Within SevenNet-0 (machine-learned potential), orthorhombic PtCo$_4$Ni$_3$ (#25) is found to have a softest optical mode frequency at q = 0 (negative if unstable) of 50.58 cm^-1.
Within rVV10, rhombohedral InBi$_2$Se$_4$ (#166) is found to have a softest optical mode frequency at q = 0 (negative if unstable) of 30.60 cm^-1.
C2H6O6 (P21/c) (at 6 GPa) was studied in rVV10, where its softest optical mode frequency at q = 0 (negative if unstable) equals 60.35 cm^-1.
Within SevenNet-0 (machine-learned potential), cubic Hf$_4$BP$_3$ (#221) is found to have a softest optical mode frequency at q = 0 (negative if unstable) of -39.47 cm^-1.
orthorhombic GdCoSn$_2$ (#65) was studied in MACE-MPA-0 (machine-learned potential), where its softest optical mode frequency at q = 0 (negative if unstable) equals -32.86 cm^-1.
Within MACE-MPA-0+D3(BJ) (machine-learned potential), C2H6Zn (P21/c) (at 2 GPa) (remark: doubtful: it relaxed to a cell whose proportions differ from the given one's by over 8%) is found to have a softest optical mode frequency at q = 0 (negative if unstable) of 37.61 cm^-1.
cubic MgCdGe (#216) was studied in DFT (LDA), where its softest optical mode frequency at q = 0 (negative if unstable) equals 141.8 cm^-1.
Within PET-OMat-S (machine-learned potential), trigonal ordered InP$_{0.5}$As$_{0.5}$ (#164) is found to have a softest optical mode frequency at q = 0 (negative if unstable) of 14.38 cm^-1.
Within MACE-MPA-0 (machine-learned potential), hexagonal TiZr$_8$ (#191) is found to have a softest optical mode frequency at q = 0 (negative if unstable) of 61.18 cm^-1.
Within DFT-PBEsol, orthorhombic Y$_3$NbO$_7$ (#62) is found to have a softest optical mode frequency at q = 0 (negative if unstable) of 37.86 cm^-1, a ⟨ε$_∞$⟩ of 4.830 and a zero-frequency electronic refractive index (directional average) of 2.198.
Within DFT (r2SCAN), rhombohedral La$_4$Zn$_3$ (#148) is found to have a softest optical mode frequency at q = 0 (negative if unstable) of -55.26 cm^-1.
Within DFT (r2SCAN), hexagonal Mg$_3$InN$_3$ (#194) is found to have a softest optical mode frequency at q = 0 (negative if unstable) of -25.87 cm^-1.
rhombohedral ordered Al$_{1.25}$Ga$_{0.75}$NAs (#160) was studied in PET-MAD-S 1.6 (machine-learned potential), where its softest optical mode frequency at q = 0 (negative if unstable) equals 39.10 cm^-1.
rhombohedral Pd$_2$Co$_3$Ni$_2$ (#160) was studied in SevenNet-0 (machine-learned potential), where its softest optical mode frequency at q = 0 (negative if unstable) equals 42.12 cm^-1.
Within EAM (force field), Co8NiPt (P3m1) is found to have a softest optical mode frequency at q = 0 (negative if unstable) of 36.05 cm^-1.
IrIn2BiO8 (Cmmm) was studied in SevenNet-l3i5 (machine-learned potential), where its softest optical mode frequency at q = 0 (negative if unstable) equals 85.13 cm^-1.
Within MACE-MPA-0 (machine-learned potential), tetragonal Nb$_8$Fe (#139) is found to have a softest optical mode frequency at q = 0 (negative if unstable) of 101.9 cm^-1.
tetragonal Nb$_2$Ge (#139) was studied in DFT-PBEsol, where its softest optical mode frequency at q = 0 (negative if unstable) equals 183.0 cm^-1.
orthorhombic MoCr$_2$InB$_4$ (#47) was studied in PET-OMat-S (machine-learned potential), where its softest optical mode frequency at q = 0 (negative if unstable) equals 75.14 cm^-1.
Within DFT (r2SCAN), trigonal V$_2$C (#164) is found to have a softest optical mode frequency at q = 0 (negative if unstable) of 221.5 cm^-1.
tetragonal Zr$_2$CrAg (#123) was studied in MACE-MPA-0 (machine-learned potential) (remark: doubtful: it relaxed to a cell whose proportions differ from the given one's by over 8%), where its softest optical mode frequency at q = 0 (negative if unstable) equals 79.34 cm^-1.
Within DFT-PBEsol, tetragonal Zn$_4$NiCuGa$_2$ (#123) is found to have a softest optical mode frequency at q = 0 (negative if unstable) of -74.84 cm^-1.
Within rVV10, C10H6N2O4 (P-1) (at 4.5 GPa) (remark: doubtful: the cell isn't fully relaxed) is found to have a softest optical mode frequency at q = 0 (negative if unstable) of 71.28 cm^-1.
Within PET-OMat-S (machine-learned potential), hexagonal BaAuP (#187) is found to have a softest optical mode frequency at q = 0 (negative if unstable) of 40.51 cm^-1.